First-principles data

rev-vdW-DF2 run on CH2OH adsorbed on Rh(111) precovered with 1.3 acac per nm², 1.57 nm² cell, acac: acetylacetonate finished: nearest-neighbour C_ads–Rh_surf distance = 2.07 Å, nearest-neighbour O_ads–Rh_surf distance = 2.21 Å, internal C-H bond length of the adsorbate = 1.10 Å, internal C-O bond length of the adsorbate = 1.46 Å, internal O-H bond length of the adsorbate = 0.98 Å
harmonic transition-state theory on RPBE//rev-vdW-DF2 run on the reaction Ru(acac)2(CO)2* → Ru(acac)(CO)2* + acac* on Ru(0001), acac: acetylacetonate (remark: a ligand is bound by another atom than usual; DFT didn't follow the whole path) finished: log10(k_rev/s⁻¹) at 300 °C, per site at unit coverages = -0.3
r2SCAN+rVV10//rev-vdW-DF2 run on reaction AlH3(N(CH3)3)* → AlH2(N(CH3)3)* + H* on Ir(111) precovered with 2.5 Me-amd per nm², 1.61 nm² cell, Me-amd: N,N'-dimethylacetamidinate (remark: the same calculation in rev-vdW-DF2 missed its lab check on clean surfaces' barriers; the clean surface's cell may differ in width) finished: TS energy shift, covered minus clean surface, gas-referenced = 1.23 eV
RPBE at r2SCAN's lattice run on 4H-SiC, point defect B_C, 4H structure, net charge +1, C3v-symmetric geometry (remark: may depend on the cell's size and k-points) finished: mean separation of the defect's boron atom from 4 neighbouring silicon atoms = 1.958 Å
RPBE//r2SCAN+rVV10 run on alpha-AlF3 (01-12), 5-fold coordinated site, ligand transfer F* + SiHCl(CH3)2 → Cl* + SiHF(CH3)2, which hands Cl to a top Al atom (originally bonded to 5 F), in-plane supercell area: 1.92 nm2 (remark: not checked against measurements; the ligand ends on another atom) finished: reaction energy from the deepest bound state found to the separated products = 0.64 eV
LAK on r2SCAN geometries run on amorphous GaZnO_x (Ga/Zn = 5/1), O atom (bonded to 3 Ga; 2.59 Å from the defect) at an O vacancy holding two H (charge 0; as two H on metals; the missing O was bonded to 2 Ga and 1 Zn; nearest metals Ga at 1.7 Å, Ga at 1.9 Å, Zn at 2.0 Å, Ga at 3.0 Å and Ga at 3.2 Å) (remark: such values missed their lab check; a learned potential made the glass) finished: ¹⁷O C_Q = 5.85 MHz
B2GP-PLYP-D3(BJ)//ωB97X-D3(BJ) run on gas-phase ion-pair formation e⁻ + NbCl5(NMe3) → NbCl5⁻ + NMe3⁺ + e⁻ (remark: not checked against measurements) finished: 0 K thermochemical limit for the reaction = 5.69 eV
optB88-vdW//rev-vdW-DF2 run on Al(CH3O)I2(ads) → AlI2(ads) + CH3O(ads) on Al-terminated ZrAl3-type ZrAl3(110) (remark: this method puts whole depositions too far uphill) finished: energy change of the surface reaction, each species adsorbed on its own = 0.30 eV
r2SCAN meta-GGA run on wurtzite GaN co-doped with Ca (4.17% of cation sites) and Ge (4.17% of cation sites), fully relaxed, single Ga44Ca2Ge2N48 SQS (remark: not checked against measurements) finished: lattice parameter a = 3.205 Å, cell parameter c = 5.210 Å
r2SCAN with a full core hole run on a-InGaZnO4 obtained at a quenching rate of 270 K ps⁻¹, O atom (neighbours Zn at 1.99 Å (which has 4 O), In at 2.03 Å (4 O), In at 2.09 Å (6 O)), pristine, quenched model 7, 1 eV broadening, energies calibrated against the measured ZnO peak (remark: such values missed their lab check; a learned potential made the glass) finished: oxygen K-edge XAS onset (0.25 Mb cross-section threshold) = 530.94 eV, O K-edge XAS centroid (528–548 eV) = 538.02 eV, location of the 1st of 3 maxima in the O K-edge absorption cross-section = 533.1 eV, photon energy of O K-edge absorption peak 2 of 3 = 535.7 eV, photon energy at the 3rd of 3 O K-edge absorption maxima = 538.1 eV
r2SCAN on HSE06 geometries run on baddeleyite (ZrO2), point defect Ir_Zr, charge +3, spin 2, about C1 symmetry, nucleus: O with 1 Ir at 1.86 Å and 2 Zr at 2.20 to 2.26 Å, 1.86 Å from the atom with the most spin finished: quadrupolar coupling constant χ of oxygen-17 = -4.75 MHz, site spin magnetisation (Voronoi-cell integration) = 0.307 electrons
PBE0-D3(BJ)//ωB97X-D3(BJ) run on the gas-phase ligand exchange MoH2Cp2 + Al(N(CH3)2)3 → MoH(N(CH3)2)Cp2 + AlH(N(CH3)2)2 (remark: not checked against measurements) finished: heat of reaction ΔH at 298 K = 118.2 kJ/mol